Compound, Space group, System, Method, Remark, Result, expt.
monoclinic CdZn5S5Se, Cm, "neutral S vacancy (V(S)) (site 1 of 5), 36-atom cell", hybrid DFT (HSE06), -, theoretical widest gap near the Fermi level 2.490 eV; theoretical gap between filled and empty levels 2.490 eV, -
orthorhombic InAl3AsSb3, Amm2, -, DFT (r2SCAN), -, lattice constant a 4.359 Å; lattice constant b 8.687 Å; lattice constant c 12.29 Å, -
Ca5GaGe2, I4/mcm, "Sn substituting for Ga, 1 in 4", hybrid DFT (HSE06), "doubtful: the average over energy may be far from the value at the Fermi level itself, and can even change the other way", density of states within about 0.4 eV of the Fermi level 0.437 states/eV per atom, -
tetragonal MgCdZn6Se8, P-4m2, -, B3PW91, -, theoretical widest gap near the Fermi level 2.614 eV; theoretical gap between filled and empty levels 2.614 eV, -
Ba2GaTe4, P21/m, "Bi substituting for Te (site 2 of 3), 1 in 16", rev-vdW-DF2, "doubtful: the k-mesh, or the interpolation on it, may be too coarse", density of states within about 0.4 eV of the Fermi level 0.286 states/eV per atom, -
cubic TaPdCu4, F-43m, -, HSE12s, -, density of states within about 0.4 eV of the Fermi level 0.353 states/eV per atom, -
Ca4Al3Si, Pmm2, "neutral Al-on-Si antisite, 32-atom cell", DFT (r2SCAN), -, mean outward shift of the defect site's first shell of neighbours 0.037 Å; largest shift of a host atom 0.084 Å, -
monoclinic Au2CuSn3 (100) surface, C2/m, 6.5 Å film, DFT (r2SCAN), doubtful, work function 4.5 eV, -
tetragonal Sr2Au4AlSn3, P-4m2, "Ba-for-Sr substitution (Ba(Sr)), 1 in 6", optB88-vdW, -, substitution energy -0.2 eV, -
tetragonal Ta2MoAlN2, P4/nmm, "neutral C interstitial defect (C(i)), 48-atom cell", DFT (r2SCAN), -, density of states within about 0.4 eV of the Fermi level 0.315 states/eV per atom, -
orthorhombic Co2Pd6Ni (100) surface, Fmmm, 7.6 Å film, hybrid DFT (HSE06), "doubtful: the cells may be in different spin or electronic states, so their differences needn't come from the stated change", density of states within about 0.2 eV of the Fermi level 0.359 states/eV per atom; spin polarisation near the Fermi level -19.43 %; largest spin moment on one atom 2.570 μB, -
Hf2ZrTiO8, P-42m, -, hybrid DFT (HSE06), -, theoretical widest gap near the Fermi level 5.248 eV; theoretical gap between filled and empty levels 5.248 eV, -
anti-CdCl2-type cesium oxide (11-20) surface, -, 6.2 Å film, DFT (PBEsol), -, electron affinity 1.6 eV, Cs2O (R-3m): electron affinity = 0.6 eV (n-type)
hexagonal VNiP, P-62m, "neutral vanadium vacancy (Vac(V)), 27-atom cell, from the pure elements", SevenNet-l3i5 (machine-learned potential), -, formation energy 1.0 eV, -
monoclinic TaNb2C3, C2/m, "neutral Nb vacancy (V(Nb)) (site 3 of 3), 36-atom cell", hybrid DFT (HSE06), -, density of states within about 0.4 eV of the Fermi level 0.233 states/eV per atom, -
trigonal AlAsSiS, P3m1, -, evGW0@r2SCAN, -, theoretical smallest direct gap 3.161 eV, -